First-principles data

* Si(111), with one H on each top Si atom, then modified (H replaced by Br: 5.2 per nm²), recoil ejection of Br from the surface, kick along the outward normal to the Br atom, which has 1 Br-Si bond to the surface and is outermost, 1.15 nm² cell at 0 K, one trajectory after a recoil of 4.904 eV: r²SCAN molecular dynamics pull-back force on Br at 16.19 fs 2.35 eV/Å, pull-back force on Br at 33.79 fs 2.20 eV/Å, pull-back force on Br at 53.59 fs 1.90 eV/Å, pull-back force on Br at 82.19 fs 1.23 eV/Å, pull-back force on Br at 115.19 fs 0.46 eV/Å